Within rev-vdW-DF2, Pt adatom on free-standing 1H-TaS2 monolayer with a Ta monovacancy (TS for passing through the sheet) is found to have an out-of-plane distance from the centre plane of the sheet of 0.15 Å, a Q_B(Pt) of 0.12 e, a Hirshfeld moment on Pt of 0.15 Bohr magnetons and a M_tot of 0.85 Bohr magnetons. Within PBEsol on HSE06 geometries, the Zr_Al–O_N pair in AlN (charge +1, spin 1/2, about Cs symmetry, nucleus: Zr with 4 N at 2.04 to 2.69 Å and 1 O at 2.20 Å, part of the defect and with the most spin) is found to have a net unpaired spin inside the atomic Voronoi polyhedron of 0.576 electrons. Within r²SCAN+rVV10, the etch step (*O)3Si(NH2) + HF(g) → (*O)3SiF + NH3(g) (HF replacing NH2, with a neighbouring group of the surface as the proton's relay) on α-cristobalite SiO2(101) with 4.9 NH2 per 100 Å² (lateral cell size: 1.63 nm²) (remark: not checked against measurements; the surface is metastable, as it has a lower form) is found to have a ΔE_ads prior to reaction (< 0 when bound) of -0.71 eV, a relative energy of the separated products (separated reactants = 0) of -0.85 eV, a reaction energy ΔE_r (free reactants to adsorbed products, desorption excluded) of -1.16 eV and a desorption energy E_des of the volatile product of 0.31 eV. Li diffusion by exchange with a vacancy in CHf (space group No. 225) (substituting for Hf, as a complex with a vacant Hf site) was studied in PBEsol on r²SCAN geometries (remark: the same calculation in r2SCAN missed its lab check), where its E_a for diffusion at constant c_v equals 2.16 eV. Within r²SCAN, the v_Ga–B_Ga pair in GaSb (lowest-energy state along the hop path) (remark: not checked against measurements) is found to have a relaxation volume of the defect with charge -3, electron chemical potential at the VBM of -43.6 Å³ and a trace of the relaxation volume tensor for q = -3, E_F at the CBM of -111.4 Å³. Within ωB97X-D3(BJ), the reactant complex of the gas-phase protolysis TaCl5 + CH3SH → Ta(CH3S)Cl4 + HCl (singlet) is found to have a tantalum–chlorine distance for the bond that the reaction cleaves of 2.33 Å, a Mayer bond order for the tantalum–chlorine bond that undergoes cleavage in the reaction of 1.10, a hydrogen–sulfur distance for the bond that the reaction cleaves of 1.34 Å, a Mayer bond order for the hydrogen–sulfur bond that undergoes cleavage in the reaction of 0.94, a Ta–S distance (bond formed in the reaction) of 2.70 Å and a Mayer bond order (MBO) of the Ta–S bond created during the reaction of 0.51. A Ti atom (bonded to 5 N at 2.06 to 2.14 Å and 1 O at 2.10 Å; bonded to the added O; 2.3 Å into the electrode from the electrode's outer plane) at interstitial O (0.3 Å into the electrode from the electrode's outer plane) in a stack of O-enriched TiN(001)/monoclinic HfO2(010)/TiN(001) heterostructure (O excess of 7.5 nm⁻²) was studied in PBEsol ΔSCF on r²SCAN geometries (remark: atoms' shifts narrowly missed their lab check; one small model of the interface; includes a wider rearrangement of the stack; atoms move off their sites), where its Ti 2p3/2 BE (vs. E_F, calibrated to one measured line) equals 455.86 eV, its Ti 2p XPS peak shift on the binding-energy scale, measured from the mean position inside the defect-free electrode equals 0.28 eV, its ΔE_init(Ti 2p) relative to the mean binding energy inside the electrode of the defect-free cell equals 0.28 eV and its Ti 2p final-state shift vs. the mean peak position in the electrode interior in the absence of the defect equals 0.00 eV. Os migration by the vacancy mechanism in Ni2Si (space group Pnma) (on Ni's site, paired with a vacancy of Ni, axes b < a < c) was studied in r²SCAN (remark: not checked against measurements), where its E_b(solute–vacancy), with E_b > 0 for attraction equals 0.18 eV.